Calculated properties

Within r2SCAN meta-GGA, Ag4Ba2Mg5 (Fmmm) is found to have a calculated band gap of 0.00 eV.